Task: estimate the DFT-PBEsol result for InGa2BN4 (Cm) (at 5 GPa).
Answer: lattice parameter a 11.37 Å, lattice parameter b 3.071 Å, c-axis lattice parameter 5.371 Å, D$_{calc}$ 6.325 g/cm3 and mean NN distance 1.762 Å

Task: estimate the DFT-PBE result for Al2AsBi (R3m) (on the lattice of Al2SbBi) (remark: doubtful).
Answer: DOS near E$_F$ (about ±0.2 eV) 0.043 states/eV per atom

Q: What does EAM (force field) give for Ta$_2$CuAl$_5$ (P4/mmm)?
A: The single-crystal elastic constant C11 is 151.6 GPa, the single-crystal elastic constant C12 is 166.6 GPa, the single-crystal elastic constant C13 is 96.07 GPa, the single-crystal elastic constant C33 is 123.8 GPa and the single-crystal elastic constant C44 is 37.94 GPa.

Q: What does DFT-PBE give for olivine LiMnPO$_4$ (biaxially strained by +2.4% in the (001) plane)?
A: The hole effective mass (harmonic mean over directions) is 3.165 m_e, the largest single-site spin moment (m$_{max}$) is 4.535 μ_B, the E$_{strained}$ − E$_{unstrained}$ is 6.331 meV/atom and the mean in-plane normal stress in the tension-positive convention is 4.088 GPa.
Experimentally, unstrained LiMnPO4 (olivine, Pnma) has an ordered moment of 5.2 μB (for Mn, neutron diffraction).

Task: estimate the DFT-PBEsol result for SnCo$_3$O$_4$ (P3m1).
Answer: heat of formation -0.73 eV per atom

Q: What does DFT-PBE give for Cd$_3$B$_2$Sn$_3$C$_2$ (P-6m2) (biaxially strained by +1.6% in the (0001) plane) (remark: doubtful)?
A: The DOS near E$_F$ (about ±0.2 eV) is 0.230 states/eV per atom.

Q: What does DFT-PBE give for vacancy-ordered double perovskite Cs$_2$GeCl$_6$ (lattice parameters set to Cs$_2$SnCl$_6$ values)?
A: The average electron effective mass is 0.82 m_e.

Q: What does PBE+D3(BJ) give for ordered In$_{0.5}$Ga$_{0.5}$P$_{0.5}$As$_{0.5}$ (R3m)?
A: The calculated E$_g$ is 0.27 eV.

Task: estimate the DFT-PBEsol result for Al3SbAs2 (I-4m2) (remark: doubtful).
Answer: average electron effective mass 0.33 m_e

Q: What does WC give for Mo$_3$Zr$_2$N$_5$ (R-3m) (lattice parameters set to Hf$_3$Zr$_2$N$_5$ values)?
A: The DOS near E$_F$ (about ±0.2 eV) is 0.547 states/eV per atom.

Q: What does DFT (LDA) give for a sheet of FeBr2?
A: The work function is 5.07 eV.

Q: What does DFT (LDA) give for NbN (P63mc)?
A: The DOS near E$_F$ (about ±0.2 eV) is 0.292 states/eV per atom, the Fermi-surface average of v$_F$ is 3.362 10⁵ m/s and the energy relative to the WC-type phase is 472.9 meV/atom.